- amorphous InGaZnO4 of low density (5.24 g/cm³), O atom (bonded to 3 In and 1 Ga; to 1 In, 1 Ga and 1 Zn without the defect; 3.68 Å from the defect) at interstitial H (charge -1; as a hydroxyl; nearest metals Zn at 2.6 Å, In at 2.7 Å, In at 2.7 Å, Ga at 3.0 Å and Ga at 3.3 Å): LAK on r²SCAN geometries (remark: such values missed their lab check; a learned potential made the glass; metals trap two of the electrons, and in HSE06 such forms are almost never as stable as charge +1; includes a lasting rearrangement of the glass) ¹⁷O C_Q -2.92 MHz